First-principles data

1T-HfS2 in P-3m1, uniaxially strained by +1% along [0001]; CHGNet 0.3.0+D3(BJ) (machine-learned potential); atomic volume: 21.9 Å³/atom
SiH4 in C2/c, at a pressure of 6 GPa; r²SCAN+D3(BJ) (remark: doubtful: two programs disagree under rev-vdW-DF2); atomic volume: 8.3 Å³/atom
C9H5N in P-1, at a pressure of 2 GPa; r²SCAN+D4 (remark: doubtful); conduction-band effective mass: 2.73 m_e
GeIn2Te4 in R-3m; SCAN+rVV10 (remark: doubtful: it includes the strain energy of another functional's geometry); ΔE_f: -0.21 eV per atom